Simulation summary

Heusler FeCo$_{2}$Ga; PBEsol+DMFT; largest long-lived d-shell local moment in the paramagnetic state: 2.577 μB; maximum equal-time d-shell moment: 2.784 μB
HfCrIr6 (P4/mmm); PBEsol+DMFT; largest long-lived d-shell local moment in the paramagnetic state: 0.571 μB; maximum equal-time d-shell moment: 2.122 μB; QP mass enhancement: 1.203